Calculated properties

Within rev-vdW-DF2 on r2SCAN+rVV10 geometries, one Cl2 molecule in amorphous SiO2 (remark: not checked against measurements; a learned potential made the glass) is found to have an E(host + gas) − E(host) − E(free gas) at the most stable site (median of 5 cells) of -0.56 eV.